Computed values

| Compound | Symmetry | Method | Result |
|---|---|---|---|
| MoRu | Cmmm | r²SCAN | Mo 4d projected DOS at the Fermi level (states/eV per Mo atom) 0.48; Ru 4d projected DOS at the Fermi level (states/eV per Ru atom) 0.34 |
| PdS$_{10}$Ti$_5$ | P-1 | r²SCAN | Pd 4d projected DOS at the Fermi level (states/eV per Pd atom) 0.45; Ti 3d projected DOS at the Fermi level (states/eV per Ti atom) 0.31; S 3p projected DOS at the Fermi level (states/eV per S atom) 0.080 |
| Ag3AuF8 | C222 | r²SCAN | Ag 4d projected DOS at the Fermi level (states/eV per Ag atom) 0.82; Au 5d projected DOS at the Fermi level (states/eV per Au atom) 0.040; F 2p projected DOS at the Fermi level (states/eV per F atom) 0.17 |
| Ag$_2$BaGaSn | P4/nmm | r²SCAN | Ba 5d projected DOS at the Fermi level (states/eV per Ba atom) 0.70; Ag 4d projected DOS at the Fermi level (states/eV per Ag atom) 0.074; Ga 4s projected DOS at the Fermi level (states/eV per Ga atom) 0.043; Ga 4p projected DOS at the Fermi level (states/eV per Ga atom) 1.07; Sn 5s projected DOS at the Fermi level (states/eV per Sn atom) 0.076; Sn 5p projected DOS at the Fermi level (states/eV per Sn atom) 0.43 |
| Br$_3$Ce$_3$Ga | Pm-3m | r²SCAN+rVV10 | Ce 5d projected DOS at the Fermi level (states/eV per Ce atom) 0.44; Ce 4f projected DOS at the Fermi level (states/eV per Ce atom) 0.66; Ga 4s projected DOS at the Fermi level (states/eV per Ga atom) 0.005; Ga 4p projected DOS at the Fermi level (states/eV per Ga atom) 0.32; Br 4p projected DOS at the Fermi level (states/eV per Br atom) 0.008 |
| PtSSc$_2$ | Cmcm | r²SCAN | Sc 3d projected DOS at the Fermi level (states/eV per Sc atom) 0.69; Pt 5d projected DOS at the Fermi level (states/eV per Pt atom) 0.15; S 3p projected DOS at the Fermi level (states/eV per S atom) 0.052 |
| CuGaTaZn | Pmmm | r²SCAN | Ta 5d projected DOS at the Fermi level (states/eV per Ta atom) 0.87; Cu 3d projected DOS at the Fermi level (states/eV per Cu atom) 0.12; Zn 3d projected DOS at the Fermi level (states/eV per Zn atom) 0.014; Ga 4s projected DOS at the Fermi level (states/eV per Ga atom) 0.003; Ga 4p projected DOS at the Fermi level (states/eV per Ga atom) 0.095 |
| CuMg2Se3 | P63/mcm | r²SCAN | Cu 3d projected DOS at the Fermi level (states/eV per Cu atom) 0.61; Se 4p projected DOS at the Fermi level (states/eV per Se atom) 0.55 |
| CuInCr4Te8 | F-43m | r²SCAN+rVV10 | Cu 3d projected DOS at the Fermi level (states/eV per Cu atom) 0.041; In 5s projected DOS at the Fermi level (states/eV per In atom) 0.028; In 5p projected DOS at the Fermi level (states/eV per In atom) 0.015; Cr 3d projected DOS at the Fermi level (states/eV per Cr atom) 0.029; Te 5s projected DOS at the Fermi level (states/eV per Te atom) 0.003; Te 5p projected DOS at the Fermi level (states/eV per Te atom) 0.070 |
| Ga$_3$Pd$_4$SnSr$_2$ | P-4m2 | r²SCAN | Sr 4d projected DOS at the Fermi level (states/eV per Sr atom) 0.39; Pd 4d projected DOS at the Fermi level (states/eV per Pd atom) 0.23; Ga 4s projected DOS at the Fermi level (states/eV per Ga atom) 0.070; Ga 4p projected DOS at the Fermi level (states/eV per Ga atom) 0.50; Sn 5s projected DOS at the Fermi level (states/eV per Sn atom) 0.037; Sn 5p projected DOS at the Fermi level (states/eV per Sn atom) 0.55 |
| FrCm$_2$Cl$_8$ | Cmmm | r²SCAN+rVV10 | Cm 6d partial density of states at the Fermi level per eV per Cm atom 0.002; Cm 5f partial density of states at the Fermi level per eV per Cm atom 0.004; Cl 3p projected DOS at the Fermi level (states/eV per Cl atom) 0.055 |
| Au$_2$LaY | P4/mmm | r²SCAN | La 5d projected DOS at the Fermi level (states/eV per La atom) 0.77; La 4f projected DOS at the Fermi level (states/eV per La atom) 0.11; Y 4d projected DOS at the Fermi level (states/eV per Y atom) 0.68; Au 5d projected DOS at the Fermi level (states/eV per Au atom) 0.079 |
| Ag$_4$Au$_5$Zn | P4/mmm | r²SCAN | Ag 4d projected DOS at the Fermi level (states/eV per Ag atom) 0.041; Au 5d projected DOS at the Fermi level (states/eV per Au atom) 0.083; Zn 3d projected DOS at the Fermi level (states/eV per Zn atom) 0.006 |
| Mn$_{12}$P$_7$ | P-6 | r²SCAN | Mn 3d projected DOS at the Fermi level (states/eV per Mn atom) 0.59; P 3p projected DOS at the Fermi level (states/eV per P atom) 0.11 |
| HfPd$_5$Pt$_6$ | P2/m | r²SCAN | Hf 5d projected DOS at the Fermi level (states/eV per Hf atom) 0.18; Pd 4d projected DOS at the Fermi level (states/eV per Pd atom) 1.10; Pt 5d projected DOS at the Fermi level (states/eV per Pt atom) 1.21 |
| Lu6Co2Ga | Immm | r²SCAN | Lu 5d projected DOS at the Fermi level (states/eV per Lu atom) 0.70; Lu 4f projected DOS at the Fermi level (states/eV per Lu atom) 0.003; Co 3d projected DOS at the Fermi level (states/eV per Co atom) 0.63; Ga 4s projected DOS at the Fermi level (states/eV per Ga atom) 0.023; Ga 4p projected DOS at the Fermi level (states/eV per Ga atom) 0.25 |
| AgAuO$_2$ | I4$_1$22 | r²SCAN | Ag 4d projected DOS at the Fermi level (states/eV per Ag atom) 0.19; Au 5d projected DOS at the Fermi level (states/eV per Au atom) 0.062; O 2p projected DOS at the Fermi level (states/eV per O atom) 0.13 |
| As$_2$PSr | C2/m | r²SCAN | Sr 4d projected DOS at the Fermi level (states/eV per Sr atom) 0.007; As 4s projected DOS at the Fermi level (states/eV per As atom) 0.001; As 4p projected DOS at the Fermi level (states/eV per As atom) 0.017; P 3p projected DOS at the Fermi level (states/eV per P atom) 0.006 |
| CrMn5Fe2 | I4/mmm | r²SCAN | Cr 3d projected DOS at the Fermi level (states/eV per Cr atom) 0.14; Mn 3d projected DOS at the Fermi level (states/eV per Mn atom) 0.28; Fe 3d projected DOS at the Fermi level (states/eV per Fe atom) 0.41 |
| AmNO$_2$Ta | Ama2 | r²SCAN | Am 6d projected DOS at the Fermi level (states/eV per Am atom) 0.015; Am 5f projected DOS at the Fermi level (states/eV per Am atom) 0.48; Ta 5d projected DOS at the Fermi level (states/eV per Ta atom) 0.043; O 2p projected DOS at the Fermi level (states/eV per O atom) 0.010; N 2p projected DOS at the Fermi level (states/eV per N atom) 0.016 |
| BaIn$_2$Li$_2$Sn$_2$ | R-3m | r²SCAN | Ba 5d projected DOS at the Fermi level (states/eV per Ba atom) 0.18; In 5s projected DOS at the Fermi level (states/eV per In atom) 0.053; In 5p projected DOS at the Fermi level (states/eV per In atom) 0.051; Sn 5s projected DOS at the Fermi level (states/eV per Sn atom) 0.023; Sn 5p projected DOS at the Fermi level (states/eV per Sn atom) 0.091 |
| Ag$_7$Al$_2$ | P-3m1 | r²SCAN | Ag 4d projected DOS at the Fermi level (states/eV per Ag atom) 0.052; Al 3p projected DOS at the Fermi level (states/eV per Al atom) 0.53 |
| Li4MgPt2Zn | P-4m2 | r²SCAN | Pt 5d projected DOS at the Fermi level (states/eV per Pt atom) 0.13; Zn 3d projected DOS at the Fermi level (states/eV per Zn atom) 0.007 |
| Co$_3$La | R-3m | r²SCAN | La 5d projected DOS at the Fermi level (states/eV per La atom) 0.73; La 4f projected DOS at the Fermi level (states/eV per La atom) 0.064; Co 3d projected DOS at the Fermi level (states/eV per Co atom) 0.64 |